Calculated properties

* amorphous Al2O3 with 7.2 OH per nm², full inhibitor layer of phenol (bound by phenol + OH* → C6H5O* + H2O), 1.11 nm² cell, 3.6 molecules per nm²: optB88-vdW//r²SCAN+rVV10 (remark: r2SCAN+rVV10 missed its lab check on layers' densities and losses; one patch of a glass that a learned potential made; the slab has a lower form) average reaction energy per molecule -0.51 eV, reaction energy for reinstating the most weakly bound molecule in the layer -0.49 eV
* gaseous Ir(MeCp)(CO)⁺, doublet, cation of: carbonyl(methylcyclopentadienyl)iridium: ωB97X-D3(BJ) Hirshfeld charge on Ir 0.33 e, q_Hirshfeld(MeCp) 0.54 e, CO ligand charge (Hirshfeld) 0.13 e, Hirshfeld ρ_s(Ir) 0.61, methylcyclopentadienyl Hirshfeld spin population 0.27, sum of Hirshfeld spin populations on C and O of the carbonyl ligand 0.12
* gaseous TaF2Cl3, name: trichlorodifluorotantalum: CCSD(T)//ωB97X-D3(BJ) (remark: not checked against measurements) vertical ionization energy 12.48 eV, adiabatic ionization potential 10.79 eV, vertical electron affinity (VEA) 1.49 eV, EA_ad 2.34 eV, VDE (anion) 2.77 eV
* P42/nmc tetragonal ZrO2:(Ta,N), Ta on 12.5% of cation sites, N on 6.25% of anion sites, zero stress, one Zr28Ta4O60N4 special quasirandom structure (SQS): HSE06 on r²SCAN+rVV10 geometries (remark: not checked against measurements) ΔE_HOMO relative to the polar Pca2_1 phase, aligned at the anions -0.13 eV, conduction-band offset relative to the polar Pca21 phase (anion-aligned) 0.33 eV
* Mo(110)-(2×1) with 0.5 ML of O in threefold hollow sites, C atom (in C4H10Al; bonded to 2 H, C and Al; one of 2 alike) of reacted AlEt3 (split into C4H10Al (on O) and C2H5 (on Mo)), 0.89 nm⁻² coverage: RPBE ΔSCF on r²SCAN+rVV10 geometries (remark: not checked against measurements; other products may be lower) core-level C 1s binding-energy shift (relative to C bonded to 2 H, C and Al in gaseous AlEt3, after adding the adsorbate-free surface's work function) -1.18 eV
* orthorhombic PtSi (platinum silicide) in #62, freestanding nanowire (growth direction [100], diameter 0.64 nm), 12-atom Pt6Si6 repeat unit: PBEsol on rescaled r²SCAN geometries (remark: this method missed its lab check on elements' work functions; partly reconstructed from the ideal cut; counted from a Fermi level inside its gap) electron work function 4.69 eV
* hcp calcium, J ∥ [11-20] on (0001), single crystal, Fuchs-Sondheimer-type diffuse surfaces with p = 0: r²SCAN + a Boltzmann size-effect model (remark: not checked against measurements) ρ(295 K) of a square wire, w = h = 5 nm 44.3 uOhm cm, ρ(295 K) of a square wire, w = h = 10 nm 26.7 uOhm cm, ρ(295 K) of a square wire, w = h = 20 nm 17.7 uOhm cm
* bare amorphous HfO2, reaction Hf(NEtMe)4 → Hf(NEtMe)3* + NEtMe* (Hf(NEtMe)4 = tetrakis(ethylmethylamido)hafnium), 1.19 nm² cell: rev-vdW-DF2//r²SCAN+rVV10 (remark: not checked against measurements; one patch of a glass that a learned potential made) reaction energy from the separated reactants to the adsorbed products, with the surface annealed -3.83 eV
* InGaZnO4 in P2/m, Re on Ga's site, Ga and Zn ordered in rows, charge +3, spin 1/2, about Cs symmetry, nucleus: O with 1 Re at 1.79 Å, 1 Ga at 2.07 Å and 1 Zn at 2.22 Å, 1.79 Å from the atom with the most spin, mean of 2 alike: r²SCAN on HSE06 geometries ¹⁷O quadrupole coupling constant 3.29 MHz, spin-up minus spin-down electron count in the atom's Voronoi cell 0.028 electrons
* wurtzite gallium nitride in #186, vacancy on the N sublattice, q = +1, w/o free-carrier scattering, directional avg.: PBEsol (partly with r²SCAN force constants) + T-matrix and Boltzmann transport (remark: the same calculation in r2SCAN missed its lab check on dopants that give free carriers; the defect's scattering is probably a little low; a lower structure may have been missed; this charge state may not be the stable one) defect concentration n_d that lowers κ_L by 10% at 300 K 3.2e+18 per cm³, defect concentration n_d that lowers κ_L by 50% at 300 K 5.5e+19 per cm³
* TiO2:Ga (rutile, 2 Ga_Ti + 1 V_O in 8 f.u.), lowest-energy configuration found, (110) film under -2% biaxial strain, space group Cm: r²SCAN+rVV10 (remark: not checked against measurements; for one orientation of the dopants) proportion of the valence band edge derived from oxygen states 0.98, fractional contribution of titanium to the conduction band edge 0.87, fractional contribution of oxygen to the conduction band edge 0.07, fractional contribution of gallium to the conduction band edge 0.06
* clean (0001) facet of Ru, trimethoxy(propyl)silane adsorbed, 1.01 nm² supercell: transition-state theory on rev-vdW-DF2//r²SCAN+rVV10 (remark: this method missed its lab check on desorption) Arrhenius activation energy of molecular desorption at 250 °C 1.37 eV, lg(k_des/s⁻¹), molecular desorption, T = 150 °C 3.9, lg(k_des/s⁻¹), molecular desorption, T = 250 °C 7.0, lg(k_des/s⁻¹), molecular desorption, T = 350 °C 9.1, lg(k_des/s⁻¹), molecular desorption, T = 450 °C 10.6